Crystal	System	Method	Remark	Result
clean W(110) surface	reaction C3H7O* → C3H6O + H* at a full inhibitor layer of isopropanol (bound by iPrOH → C3H7O* + ½ H2; 4.0 per nm²), surface cell area 1.48 nm²	transition-state theory on optB88-vdW//r²SCAN+rVV10	r2SCAN+rVV10 missed its lab check on layers' densities and losses; with estimated vibrations	base-10 logarithm of the forward rate constant in s⁻¹ at 250 °C 3.5
amorphous SiO$_2$ surface with an OH density of 4.1 nm⁻²	reaction [C8H17O3P]H* + MoO2Cl2 → [C8H17O3P]MoO2Cl* + HCl at a full inhibitor layer of octylphosphonic acid (bound by OctPO3H2 + OH* → PC8H18O3* + H2O; 4.1 per nm²), surface cell area 1.45 nm²	r²SCAN+rVV10	not checked against measurements; a chelated product may be lower; one patch of a glass that a learned potential made; the slab has a lower form	reaction energy with the products still adsorbed, referenced to the separated reactants 0.12 eV
amorphous HfO$_2$ surface with an OH density of 6.7 nm⁻²	reaction O-H* + HfCl4 → O-HfCl3* + HCl at a full inhibitor layer of pinacolborane (bound by HBpin + H* → BC6H12O2* + H2; 3.3 per nm²), cell footprint 1.19 nm², gas pressure set to 10 Pa	transition-state theory on ωB97M-V//r²SCAN+rVV10	not checked against measurements; from a constrained structure, not a true saddle; one patch of a glass that a learned potential made; the true top may be higher; with estimated vibrations	log k (base 10, k in s⁻¹) for the surface reaction from the adsorbed state at 250 °C -4.0
bare Cu(111)	reaction HfCp(NMe2)3 → C11H22HfN3* + H* (by C-H scission; HfCp(NMe2)3 = (cyclopentadienyl)tris(dimethylamido)hafnium) at a full inhibitor layer of butanoic acid (bound by nPrCOOH → C4H7O2* + ½ H2; 6.1 per nm²), 1.48 nm² cell, gas at 10 Pa	transition-state theory on r²SCAN+rVV10	not checked against measurements; a surface atom is drawn up, over an unknown barrier; from a constrained structure, not a true saddle; the inhibitors move aside, over an unknown barrier; with estimated vibrations	Arrhenius E$_a$ of the reaction from the adsorbed state at 250 °C 3.67 eV; log10 of the frequency factor for reaction of the adsorbed molecule in s⁻¹ at 250 °C 12.7; log k (base 10, k in s⁻¹) for the surface reaction from the adsorbed state at 250 °C -22.6; log10 of the reactive uptake coefficient at 250 °C -37.5
amorphous WO$_3$ surface bearing 4.1 OH groups per square nanometer, a model of the native oxide on W metal	tetrakis(dimethylamido)hafnium adsorbed on a full inhibitor layer of 3-hexyne (bound by hexyne + H* → C6H11*; 2.7 per nm²), surface cell area 1.46 nm²	rev-vdW-DF2//r²SCAN+rVV10	not checked against measurements; a structure isn't fully relaxed; one patch of a glass that a learned potential made	adsorption energy of the intact molecule, negative when bound -0.56 eV
clean Ru(0001) surface	reaction TaCl5 → TaCl4* + Cl* at a full inhibitor layer of (dimethylamino)trimethylsilane (bound by SiMe3(NMe2) → SiC5H14N* + ½ H2; 1.9 per nm²), less one molecule per cell,, surface cell area 1.57 nm²	rev-vdW-DF2//r²SCAN+rVV10	not checked against measurements	reaction energy with the products still adsorbed, referenced to the separated reactants -3.69 eV
Co native oxide surface model: wurtzite CoO(0001), 5.7 OH/nm², all bridging	reaction O-H* + Ru(EtCp)2 → O-Ru(EtCp)* + EtCpH (Ru(EtCp)2 = bis(ethylcyclopentadienyl)ruthenium) at a full inhibitor layer of butylphosphonic acid (bound by BuPO3H2 → PC4H10O3* + H*; 2.8 per nm²), surface cell area 1.40 nm²	HSE06-D3(BJ)//r²SCAN+rVV10	not checked against measurements; an unconfirmed saddle	ΔE‡ relative to the separated reactants 3.63 eV; E$_a$ from the adsorbed state 4.60 eV; transition-state energy difference between the inhibited and uninhibited surfaces (inhibited − uninhibited, each at its best site) 2.46 eV
Si(100)-(2×1), with one NH2 and one H on each dimer, and every NH2 on the same side of the row	Mo(CO)6 adsorbed, 1.18 nm² cell	r²SCAN+rVV10	-	shortest distance from the molecule's O to the surface's Si 3.03 Å
clean Rh(111) surface	reaction [C4H9S]* + MoCl5 → Cl* + [C4H9S]MoCl4 at a full inhibitor layer of butanethiol (bound by BuSH → C4H9S* + ½ H2; 7.0 per nm²), cell footprint 0.99 nm², gas pressure set to 10 Pa	transition-state theory on rev-vdW-DF2//r²SCAN+rVV10	not checked against measurements; a surface atom is drawn up, over an unknown barrier; an inhibitor lifts off the surface, over an unknown barrier; from a constrained structure, not a true saddle; its electronic state is in doubt; r2SCAN+rVV10's magnetism here may be an artefact; the adsorbed precursor is ionized, so this holds only at about one per cell; with estimated vibrations	Arrhenius E$_a$ of the reaction from the adsorbed state at 400 °C 3.93 eV; log k (base 10, k in s⁻¹) for the surface reaction from the adsorbed state at 400 °C -17.8
TiN(100) (clean surface)	reaction [C5H7N2]* + Ru(tmm)(CO)3 → [C5H7N2]Ru(tmm)(CO)2* + CO (Ru(tmm)(CO)3 = tricarbonyl(trimethylenemethane)ruthenium) at a full inhibitor layer of 1,3-dimethylimidazol-2-ylidene (bound by IMe → C5H7N2* + ½ H2; 3.4 per nm²), surface cell area 1.78 nm²	rev-vdW-DF2//r²SCAN+rVV10	not checked against measurements; from a constrained structure, not a true saddle	ΔE‡ relative to the separated reactants 3.56 eV
bare Co(0001)	reaction [C4H9O3P]H* + Hf(NMe2)4 → [C4H9O3P]Hf(NMe2)3* + HNMe2 (Hf(NMe2)4 = tetrakis(dimethylamido)hafnium) at a full inhibitor layer of butylphosphonic acid (bound by BuPO3H2 → PC4H10O3* + ½ H2; 5.4 per nm²), less one molecule per cell,, 1.47 nm² cell, gas at 10 Pa	transition-state theory on rev-vdW-DF2//r²SCAN+rVV10	not checked against measurements; an unconfirmed saddle; with estimated vibrations	log10 of the net rate per site in s⁻¹ at 150 °C, for this reaction in the absence of competing ones -23.6; log10 of the net rate per site in s⁻¹ at 250 °C, for this reaction in the absence of competing ones -20.0; log10 of the net rate per site in s⁻¹ at 350 °C, for this reaction in the absence of competing ones -17.6
amorphous Si3N4 with 4.3 NH2 and 4.3 NH per nm²	reaction N-H* + Hf(NMe2)4 → N-Hf(NMe2)3* + HNMe2 (Hf(NMe2)4 = tetrakis(dimethylamido)hafnium) at a full inhibitor layer of pinacolborane (bound by HBpin + H* → BC6H12O2* + H2; 1.7 per nm²), less one molecule per cell,, 1.16 nm² cell, gas at 10 Pa	transition-state theory on HSE06-D3(BJ)//r²SCAN+rVV10	not checked against measurements; its edge-sharing tetrahedra may be unusually reactive; one patch of a glass that a learned potential made; the slab has a lower form; with estimated vibrations	log10(k$_{rev}$/s⁻¹) at 250 °C 10.8; log10 of the reactive uptake coefficient at 250 °C -1.9